{"compound": "Rh4Sn3Pb5", "space_group": "P-43m", "method": "HSE06", "remark": "doubtful", "energy of mixing ΔE_mix (reference states: RhSn₂ and RhPb₂, both in space group Fm3̄m) [meV/atom]": 21.21}